We ran r²SCAN on Ti4Cr4C3N in I4mm and found that its lattice constant a is 4.273 Å, its lattice constant c is 14.04 Å, its density is 5.822 g/cm³ and its mean distance to the nearest neighbour is 1.979 Å.
We ran MACE-MPA-0 (machine-learned potential) on Ca2HgPb in Fm-3m (remark: without LO-TO splitting) and found that its top optical phonon is 150 cm⁻¹.
When Ti4Fe in I4/m (biaxial ε_∥ = +1.6%, (001) plane) is calculated with AM05, the density of states within about 0.2 eV of the Fermi level is 1.357 states/eV per atom.
When CaSWO6 in P3 is calculated with r²SCAN, the energy of formation is -2.21 eV per atom.
When ZrMoS4 in Pm is calculated with HSE06+D3(BJ), the density of states within about 0.2 eV of the Fermi level is 0.185 states/eV per atom, the shear modulus (Hill average) is 26.17 GPa, the Young's modulus (Hill average) is 68.15 GPa and the Poisson's ratio (Hill average) is 0.302.
When C3Si in Pmma is calculated with HSE06, the volume is 7.9 Å³ per atom.
When MgSiPAs in I212121 is calculated with PBEsol (remark: without LO-TO splitting), the top optical phonon is 464 cm⁻¹.
We ran r²SCAN on TiNi3 in Pm-3m (on the lattice of TiRh3) (remark: without LO-TO splitting) and found that its top optical phonon is 154 cm⁻¹.
We ran PBEsol on GeSbO2I in I4mm and found that its calculated band gap is 1.19 eV.
When HfMoC in Fmmm is calculated with PBEsol+DMFT, the largest lasting moment of a d shell in the paramagnet is 0.106 μB, the largest instantaneous moment of a d shell is 1.728 μB and the mass enhancement of the quasiparticles is 1.061.
When CGeSi3 in R3m is calculated with r²SCAN (remark: without LO-TO splitting), the top optical phonon is 748 cm⁻¹.
When RbLiCdS2 in P3m1 is calculated with PBEsol (remark: without LO-TO splitting), the top optical phonon is 333 cm⁻¹.